Simulation summary

| compound | case | theory | remark | E_b/n relative to isolated adatoms (positive = attractive) [eV] | energy to remove one atom from the cluster as an isolated adatom [eV] | binding energy per atom relative to free atoms (positive = bound) [eV] |
|---|---|---|---|---|---|---|
| a 2-atom Bi cluster on bare Si(100), with buckled dimers (p(2×2)) | lowest form found, unreacted with the surface | HSE06+D3(BJ)//r²SCAN+rVV10 | the same calculation in r2SCAN+rVV10 missed its lab check | 0.75 | 1.50 | 3.59 |